We ran ωB97X-D3(BJ) on gaseous TaCl5(py)⁺ (doublet, cation of: pentachloro(pyridine)tantalum) and found that its largest Cl–Ta–N bond angle is 172 deg.